With DFT-PBE, we obtain for 2H-AlN (+2% biaxial strain parallel to (0001)) a lowest ω_opt(Γ) (< 0 if imaginary) of 242.3 cm⁻¹ and a mean electronic dielectric constant ε_∞ of 4.623. As measured, unstrained AlN (P63mc) has an electronic permittivity of 4.6.

Calculations on HfTi3VN5 (Cm) (+2% biaxial (100) strain at constant perpendicular cell length) with DFT-PBE yield a density of states within about 0.2 eV of the Fermi energy of 0.414 states/eV per atom, a strain energy per atom of 14.43 meV/atom and an average in-plane normal stress (+ tensile, − compressive) of 11.42 GPa.

With DFT-PBEsol, we obtain for InBNSb (P3m1) a bulk modulus B_0 of 97 GPa.

With PET-OMat-S (machine-learned potential), we obtain for Ti2NbCo2Al3 (Pmm2) (-1.2% [100] uniaxial strain) an atomic volume of 14.6 A^3/atom.

With AM05, we obtain for Sn2Bi2Se5 (Cm) an enthalpy of formation of -0.38 eV per atom.

Calculations on HfTi7Si8 (Pm) (-4.5% biaxial strain in the (001) plane) with PET-OMat-S (machine-learned potential) yield a strain energy per atom of 54.83 meV/atom and an average in-plane normal stress (+ tensile, − compressive) of -13.17 GPa.

With PET-OMAD-S (machine-learned potential), we obtain for Sc2Zn2CP2 (P-6m2) an enthalpy of formation of -0.53 eV per atom.

With DFT-PBE, we obtain for Fe2MnNi (P2/m) (same cell size and shape as Fe2PtNi) a ⟨d_NN⟩ of 2.600 Å and a mean distance d_avg of the 12 nearest atoms from the Mn site of 2.624 Å.